Calculated properties

| crystal | symmetry | case | theory | remark | result |
|---|---|---|---|---|---|
| Au1 Pd1 Sn4 | P4/mmm, #123 | - | DFT-r2SCAN | - | phonon resistivity ρph perpendicular to c at T = 300 K 18.04 μΩ cm; phonon contribution to the c-axis resistivity at 300 K 16.42 μΩ cm; λ 0.653; mean free path of electrons at 300 K 7.142 nm |
| ErSi2 | I41/amd | - | PET-OMat-S (machine-learned potential) | doubtful: it relaxed to a cell whose proportions differ from the given one's by over 8% | mean atomic volume 18.9 Å^3/atom |
| Ba4 P1 Pt1 | P2/m, #10 | - | DFT-r2SCAN | - | lowest zone-center optical phonon frequency (negative if imaginary) 46.31 cm^-1 |
| O9 Sr3 Ti2 Zr1 | P3̄m1, #164 | -1.2% biaxial strain in the (0001) plane | HSE03 | - | theoretical minimum vertical band gap 3.701 eV |